Simulation summary

| Crystal | Case | Method | Remark | Lower-bound log₁₀ uptake-rate ratio, TiN(100)/Si3N4, at 250 °C | Lower-bound log₁₀ uptake-rate ratio, TiN(100)/Si3N4, at 350 °C | Upper end of the estimated range of log10 of the TiN(100)-to-Si3N4 uptake rate ratio at 250 °C | Upper end of the estimated range of log10 of the TiN(100)-to-Si3N4 uptake rate ratio at 350 °C |
|---|---|---|---|---|---|---|---|
| clean TiN(100) vs. amorphous Si3N4 (4.3 NH2/nm², 4.3 NH/nm²) | initial uptake of bis(ethylcyclopentadienyl)ruthenium after the inhibitor trimethoxy(propyl)silane (100 Pa; a full layer wherever it stays), precursor gas at 10 Pa | transition-state theory on r2SCAN+rVV10 (no better than guessing on published processes) | this method missed its lab check on sticking probabilities; first steps on ideal surfaces, not a film's selectivity; one patch of a glass that a learned potential made; the limits are for a further step that takes 1 s or no time; the slab has a lower form; this approach missed its lab check on selectivity | 13.5 | 11.4 | 17.7 | 15.0 |